First-principles data

DFT-r2SCAN run on zirconium [P6_3/mmc, #194], platinum diffusing by the vacancy mechanism, occupying the Zr lattice site, associated with a missing Zr atom finished: Pt magnetic moment in the lowest-energy configuration = 0.01 μB, ΔV_rel (ground state) = -24.5 Å³, shortest Pt-Zr distance in the lowest-energy state = 2.91 Å